First-principles data

1. YAl3N4 [Cm], Nb on Al's site, an ordered alloy, on the 2a site with 4 N neighbours at a mean 1.95 Å: HSE06 distance between Nb and its nearest neighbor N in the +2 charge state 1.89 Å, Δr(Nb) from the lattice site, q = +2 0.15 Å, distance between Nb and its nearest neighbor N in the +1 charge state 1.99 Å, Δr(Nb) from the lattice site, q = +1 0.24 Å, distance between Nb and its nearest neighbor N in the 0 charge state 2.07 Å, Δr(Nb) from the lattice site, q = 0 0.27 Å
2. InAl7N8 [Cm], Nb_Al defect, ordered compound, not a random alloy, Wyckoff site 4b, 4 × N at d_avg = 1.90 Å: DD-RSH-CAM distance between Nb and its nearest neighbor N in the +2 charge state 1.92 Å, Δr(Nb) from the lattice site, q = +2 0.05 Å, distance between Nb and its nearest neighbor N in the +1 charge state 1.97 Å, Δr(Nb) from the lattice site, q = +1 0.12 Å, distance between Nb and its nearest neighbor N in the 0 charge state 2.07 Å, Δr(Nb) from the lattice site, q = 0 0.23 Å